r2SCAN+rVV10 predicts that Cs5BrF4 (C2/m) has an electron band mass of 0.43 m0.

r2SCAN gives Ca5Rh2Au (I4/mcm) an average Bader charge of Ca of 1.24 e, an average Bader charge of Rh of -2.08 e and an average Bader charge of Au of -2.05 e.

r2SCAN+U predicts that Sr2CoTaO6 (Fm-3m) has a bulk modulus B_0 of 191 GPa.

r2SCAN predicts that B (Pnnm) has an average volume of boron atoms by Bader partitioning of 7.0 Å³.